Simulation summary

Calculations on C₂H₅ on η2-CuAl(001), Al/Cu termination, axes chosen so that b < c < a with optB88-vdW//rev-vdW-DF2 (remark: the same calculation in rev-vdW-DF2 missed its lab check) yield a ΔE_form (ref. CH₄(g) and H₂(g)) of 0.54 eV. With HISS, we obtain for interstitial O near the interface of amorphous HfO2 on amorphous SiO2 (2.1 Å into the amorphous HfO2 from interface 2, bonded to 1 Hf + 1 Si at charge 0, bonded to 2 Hf + 1 Si at charge -2, Fermi level at the VBM of amorphous HfO2, against O2 molecules) (remark: one site in one model; its depth differs with its charge; not checked against measurements) a formation energy (q = -2) of 5.25 eV. With HISS, we obtain for N substituting for O near the SiO₂/GaN interfaces on both polar faces (2.6 Å into the amorphous SiO2 from interface 2, the N face, (000-1), of GaN against SiO2, at a site bonded to 2 Si, Fermi level at the VBM of GaN, against N2 molecules and O2 molecules) (remark: one site in one model; includes a wider rearrangement of the stack; not converged with the cell's size; not checked against measurements) a formation energy (q = +2) of 2.63 eV. With HISS, we obtain for Hf-site Zn near the a-HfO₂/a-In₃GaZn₂O₈ interface (2.0 Å deep into the amorphous HfO₂ from interface 1, 8-fold coordinated by O, Fermi level at a-In₃GaZn₂O₈ VBM, hcp Zn and hcp Hf as references) (remark: one site in one model; a hybrid's energy for a metal is a doubtful reference; not checked against measurements) a formation energy (q = +1) of 8.12 eV. Calculations on the N dopant at the O site of amorphous Ga-Zn-O with cation ratio Ga:Zn = 2:1 (O site, host bond lengths O–Ga 1.94 Å, O–Zn 1.97 Å, O–Zn 1.98 Å, O–Ga 2.13 Å, Fermi energy at the conduction-band edge, μ referenced to ½N₂ and ½O₂) with HSE06 hybrid DFT (remark: a learned potential made the glass; not checked against measurements, and a related check on crystals missed; one site in one model; includes a lasting rearrangement of the glass) yield a defect formation energy, q = +1 of 6.11 eV. With optB88-vdW//rev-vdW-DF2, we obtain for RhCl adsorbed on Si-terminated MnP-type RhSi(011) (axes b < a < c) precovered with 3.8 Cl per nm² (1.58 nm² cell) (remark: the same calculation in rev-vdW-DF2 missed its lab check on clean surfaces) a formation energy referenced to solid Rh and gas-phase HCl and H₂ of -0.83 eV. With r²SCAN+rVV10//rev-vdW-DF2, we obtain for atomic O adsorbed on Si-terminated Mo3Si(110) precovered with 11.1 C per nm² (1.35 nm² cell) (remark: the same calculation in rev-vdW-DF2 missed its lab check on clean surfaces; the surface itself rearranges; the layer rearranges into a lower form than its reference; may include a further rebuilding of the surface) a ΔE_form (ref. H₂O(g) and H₂(g)) of -1.02 eV and a ΔE_ads relative to the clean surface (positive = weaker adsorption) of -0.42 eV. With RPBE//rev-vdW-DF2, we obtain for Ta(CH₃)₂Cl on the C₂H₅-modified Al₃Ta(110) slab (aluminum termination, initial C₂H₅ surface density 2.9 per nm²) (in-plane cell area 1.4 nm²) (remark: the same calculation in rev-vdW-DF2 missed its lab check on clean surfaces) a formation energy relative to Ta(s), CH₄(g), HCl(g) and H₂(g) of 1.31 eV and a ΔE_ads relative to the clean surface (positive = weaker adsorption) of 0.34 eV. Calculations on NH₂* on F-precovered Rh(111), 11.9 F nm⁻² (in-plane cell area 1.01 nm²) with rev-vdW-DF2 (remark: this method missed its lab check on clean surfaces; the layer rearranges into a higher form than its reference, and a lower one may exist) yield a ΔE_form (ref. NH₃(g) and H₂(g)) of -0.32 eV and a ΔE_ads relative to the clean surface (positive = weaker adsorption) of 0.17 eV. Calculations on a Si vacancy near the interface of SiO2 on Si(001) (model 3) (2.1 Å into the Si from interface 1, at a site bonded to 4 Si, Fermi level at the VBM of Si, against Si) with r2SCAN meta-GGA (remark: one site in one model; the defect moves or rebonds away from this site; includes a wider rearrangement of the stack; its rebonding leaves an atom further out short of a bond; not checked against measurements) yield a formation energy (q = +2) of 2.05 eV, a formation energy (q = +1) of 1.83 eV, a formation energy (q = 0) of 2.01 eV and a formation energy (q = -1) of 2.45 eV. With HISS, we obtain for an interstitial O atom close to the interface between SiO₂ and 4H-SiC(112̄0) (0.6 Å into amorphous SiO₂ from interface 1, bonded to 2 Si at charge +2 and to 2 Si at charge -2, EF at the VBM of 4H-SiC, relative to O₂ molecules) (remark: one site in one model; the defect moves or rebonds away from this site; not checked against measurements) a formation energy (q = +2) of -4.30 eV, a formation energy (q = +1) of -2.92 eV and a formation energy (q = 0) of -1.73 eV. With rev-vdW-DF2, we obtain for CH₃CH₂CHC on the Al/Cu-terminated (101) facet of the θ phase of CuAl₂ (remark: this method missed its lab check) a ΔE_form (ref. CH₄(g) and H₂(g)) of 3.76 eV. With HSE06 hybrid DFT, we obtain for interstitial O atom in the vicinity of the a-HfO₂/a-In₂O₃ interface (2.9 Å into the amorphous In2O3 from interface 2, bonded to 1 Hf + 2 In at charge +1, bonded to 4 In at charge -2, Fermi level at the VBM of amorphous In2O3, against O2 molecules) (remark: one site in one model; not converged with the cell's size; not checked against measurements) a formation energy (q = -2) of 4.76 eV. With r2SCAN meta-GGA, we obtain for O-site N near the a-HfO₂/a-InGaZn₄O₇ interface (4.0 Å into the amorphous InGaZn4O7 from interface 2, at a site bonded to 1 Ga + 2 Zn, Fermi level at the VBM of amorphous InGaZn4O7, against N2 molecules and O2 molecules) (remark: one site in one model; includes a wider rearrangement of the stack; not converged with the cell's size; not checked against measurements) a formation energy (q = +4) of 1.55 eV. With HISS, we obtain for Si on Al's site near the interface of amorphous Al2O3 on amorphous InGaZnO4 (0.5 Å into the amorphous Al2O3 from interface 2, at a site bonded to 4 O, Fermi level at the VBM of amorphous InGaZnO4, against Si and fcc Al) (remark: one site in one model; a hybrid's energy for a metal is a doubtful reference; not checked against measurements) a formation energy (q = +1) of -2.70 eV. Calculations on a-In-Ga-Zn-O (In:Ga:Zn = 5:1:6) containing an F_i defect (site where it relaxes to a fluoride ion in charge state -1, F coordinated to two Zn atoms at 1.95 and 1.97 Å, EF at the CBM, relative to ½F₂) with HSE06 hybrid DFT (remark: a learned potential made the glass; not checked against measurements; one site in one model; includes a lasting rearrangement of the glass) yield a defect formation energy, q = -1 of -2.84 eV. Calculations on interstitial O near the interface of Al2O3 on Ge(001) (1.5 Å into the Ge from interface 2, the lower (001) face of Ge against Al2O3, bonded to 2 Ge at charge 0, bonded to 1 Al + 2 Ge at charge -2, Fermi level at the VBM of Ge, against O2 molecules) with HSE06 hybrid DFT (remark: one site in one model; not converged with the cell's size; not checked against measurements) yield a formation energy (q = 0) of -2.29 eV and a formation energy (q = -1) of -1.05 eV. With HSE06 hybrid DFT, we obtain for Ga vacancy point defect near the junction of GaN(0001) and Al₀.₂₅Ga₀.₇₅N lattice-coherent with it in the plane (3.5 Å into the Al0.25Ga0.75N from interface 2, the N face, (000-1), of GaN against Al0.25Ga0.75N, at a site bonded to 4 N, Fermi level at the VBM of GaN, against α-Ga) (remark: one site in one model; a broken-symmetry spin state; a hybrid's energy for a metal is a doubtful reference; not checked against measurements) a formation energy (q = +1) of 7.23 eV. Calculations on AlH(CH₃) on Al/Sc-terminated Al₃Sc(111) with 5.2 preadsorbed I atoms/nm² (in-plane cell area 1.16 nm²) with RPBE//rev-vdW-DF2 (remark: the same calculation in rev-vdW-DF2 missed its lab check on clean surfaces) yield a ΔEf vs. Al(s) and CH₄(g) of 0.56 eV. With r²SCAN+rVV10//rev-vdW-DF2, we obtain for Al(CH₃)₂ClF/D0_23-ZrAl₃(110) (Al-terminated) (remark: the same calculation in rev-vdW-DF2 missed its lab check) a formation energy with Al(s), CH₄(g), HCl(g), HF(g) and H₂(g) as reference species of -3.47 eV. With optB88-vdW//rev-vdW-DF2, we obtain for Ni(CH3N(CH3)CH2CHN(CH3)CH3)Cl2 adsorbed on Ni(111) (remark: the same calculation in rev-vdW-DF2 missed its lab check; some starts fell apart, so it may be short-lived) a formation energy with Ni(s), CH₄(g), NH₃(g), HCl(g) and H₂(g) as reference species of 2.36 eV. Calculations on CH₃CHI* on I-precovered Mo(110), 5.3 I nm⁻² (in-plane cell area 1.12 nm²) with optB88-vdW//rev-vdW-DF2 (remark: the same calculation in rev-vdW-DF2 missed its lab check on clean surfaces; the layer rearranges into a higher form than its reference, and a lower one may exist) yield a formation energy referenced to gas-phase CH₄, HI and H₂ of 1.55 eV. Calculations on H adsorbed on the Al/Ni-terminated NiAl(110) surface with 22.4 preadsorbed Ni atoms per nm² (in-plane cell area 0.94 nm²) with RPBE//rev-vdW-DF2 (remark: the same calculation in rev-vdW-DF2 missed its lab check on clean surfaces) yield a reaction energy of formation from gaseous H₂ of -0.46 eV and a ΔE_ads relative to the clean surface (positive = weaker adsorption) of -0.29 eV. With optB88-vdW//rev-vdW-DF2, we obtain for Al(acac)(CH3) adsorbed on Al-terminated Ni2Al3(10-11) (acac: acetylacetonate) (remark: the same calculation in rev-vdW-DF2 missed its lab check) a formation energy relative to Al(s), CH₄(g), H₂O(g) and H₂(g) of 1.34 eV. Calculations on CH₂ adsorbate on Ru(0001) predosed with 0.6 p-cymene per square nanometre (1.59 nm² cell, cymene: p-cymene) with optB88-vdW//rev-vdW-DF2 (remark: the same calculation in rev-vdW-DF2 missed its lab check on clean surfaces) yield a ΔE_form (ref. CH₄(g) and H₂(g)) of 0.55 eV. With optB88-vdW//rev-vdW-DF2, we obtain for SiH₂I adsorbed on Ni/Si-terminated NiSi(111) precovered with 1.9 dmap per nm² (1.54 nm² cell, dmap: 1-dimethylamino-2-propoxide) (remark: the same calculation in rev-vdW-DF2 missed its lab check on clean surfaces; the layer has a lower arrangement that the search missed) a formation energy referenced to gas-phase SiH₄, HI and H₂ of -2.01 eV. With RPBE//rev-vdW-DF2, we obtain for SiOC(CH3)(CHC(CH3)(O)) adsorbed on Sc/Si-terminated ScSi(010) (axes c < a < b) (remark: the same calculation in rev-vdW-DF2 missed its lab check) a formation energy ΔEf with respect to gaseous CH₄, H₂O, SiH₄ and H₂ of 4.90 eV. Calculations on interstitial O near the interfaces of Hf₀.₅Zr₀.₅O₂ over SiO₂ on Si(001) (0.6 Å into the Si from interface 1, the upper (001) face of Si against SiO2, bonded to 2 Si at charge 0, bonded to 2 Si at charge -2, Fermi level at the VBM of Si, against O2 molecules) with HISS (remark: one site in one model; the defect moves or rebonds away from this site; not converged with the cell's size; not checked against measurements) yield a formation energy (q = 0) of -4.80 eV. With optB88-vdW//rev-vdW-DF2, we obtain for SiH₃SiHSiH₃ adsorbed on the Ru/Si-terminated (110) facet of RuSi with CsCl-type structure at an Si precoverage of 14.4 per nm² (in-plane cell area 0.97 nm²) (remark: the same calculation in rev-vdW-DF2 missed its lab check on clean surfaces; the surface itself rearranges) a ΔE_form (ref. SiH₄(g) and H₂(g)) of -0.81 eV. With rev-vdW-DF2, we obtain for CH3NHC adsorbed on Co/Si-terminated CoSi2(110) (remark: this method missed its lab check) a formation energy referenced to gas-phase CH₄, NH₃ and H₂ of 2.16 eV. With r2SCAN meta-GGA, we obtain for interstitial O near the interface of amorphous Al2O3 on bixbyite In2O3(001) (2.7 Å into the amorphous Al2O3 from interface 2, bonded to 1 Al + 1 In + 1 O at charge +2, bonded to 3 Al at charge -2, Fermi level at the VBM of bixbyite In2O3, against O2 molecules) (remark: one site in one model; its depth differs with its charge; not checked against measurements) a formation energy (q = +1) of 0.27 eV. With HSE06 hybrid DFT, we obtain for interstitial O₂ in amorphous In-Ga-O (In:Ga = 1:5) (located by a void, where at net charge 0 it sits as triplet molecular O₂, one end forming a 2.55 Å In–O bond and the other O free of metal bonds, electron chemical potential at the CBM, referred to gaseous O₂) (remark: a learned potential made the glass; not checked against measurements, and a related check on crystals missed; without dispersion; one site in one model; includes a lasting rearrangement of the glass) a defect formation energy, q = 0 of 1.51 eV.